Simulation summary

scalar-relativistic MP2 predicts that the isolated neutral Kr–Sr diatomic system (lowest-lying state found, measured from the free-atom dissociation limit) (remark: not checked against measurements) has an E_int at R = 4 Å of 0.039 eV.